First-principles data

crystal  symmetry  case  method  result
V3CrSe8  R-3m  P substituting for Se (next to 1 Cr and 2 V), 1 in 16  PBEsol+DMFT  largest screened d-shell local moment in the paramagnetic phase 2.665 Bohr magnetons; largest instantaneous d-shell moment m_inst 3.058 Bohr magnetons
MoNb2Se4Te2  P3m1  Ta atom occupying a Nb lattice site (Ta(Nb)) (site 2 of 2), 25% Ta  PBEsol+DMFT  largest screened d-shell local moment in the paramagnetic phase 0.322 Bohr magnetons; largest instantaneous d-shell moment m_inst 1.800 Bohr magnetons
Ni3Pt2Co2  C2/m  -  PBEsol+DMFT  largest screened d-shell local moment in the paramagnetic phase 1.442 Bohr magnetons; largest instantaneous d-shell moment m_inst 1.842 Bohr magnetons; m*/m_band 3.233
Al2NiO4  I41/amd  Mn atom occupying a Ni lattice site (Mn(Ni)), 1 in 4  PBEsol+DMFT  largest screened d-shell local moment in the paramagnetic phase 4.800 Bohr magnetons; largest instantaneous d-shell moment m_inst 4.820 Bohr magnetons
WCrN2  Cm  -  PBEsol+DMFT  largest screened d-shell local moment in the paramagnetic phase 2.355 Bohr magnetons; largest instantaneous d-shell moment m_inst 2.797 Bohr magnetons
Mn2BaGe2  I4/mmm  -  PBEsol+DMFT  largest screened d-shell local moment in the paramagnetic phase 2.478 Bohr magnetons; largest instantaneous d-shell moment m_inst 2.961 Bohr magnetons
CrNaK2H6  Fm-3m  (110) surface, 11.4 Å film  PBEsol+DMFT  largest screened d-shell local moment in the paramagnetic phase 3.328 Bohr magnetons; largest instantaneous d-shell moment m_inst 3.502 Bohr magnetons
Cr3Mo2Ta3N4  P4mm  neutral Ta monovacancy (V(Ta)) (site 3 of 3), 48-atom cell  PBEsol+DMFT  largest screened d-shell local moment in the paramagnetic phase 2.276 Bohr magnetons; largest instantaneous d-shell moment m_inst 2.785 Bohr magnetons